Calculated properties

Calculations on monoclinic Pr2Nd3Se6 (No. 12) with rev-vdW-DF2 yield a ΔHf of -1.92 eV per atom.

With vdW-DF-cx, we obtain for orthorhombic CuRuO4 (No. 30) a ΔHf of -0.82 eV per atom.

With r2SCANh, we obtain for Ag4HgGe2S7 (Cc) a ΔHf of -0.33 eV per atom.

Calculations on tetragonal Y2PdSb2 (No. 115) with r²SCAN yield a ΔHf of -1.26 eV per atom.

With r²SCAN, we obtain for orthorhombic FeIr (No. 51) (spin polarisation off) a ΔHf of 0.26 eV per atom.

With r2SCAN+rVV10, we obtain for tetragonal LaSbTe (No. 129) a ΔHf of -1.49 eV per atom.

With r²SCAN, we obtain for monoclinic PbSc2Te4 (No. 12) a ΔHf of -1.15 eV per atom.

With r²SCAN, we obtain for trigonal CaZnTeS (No. 156) a ΔHf of -1.35 eV per atom.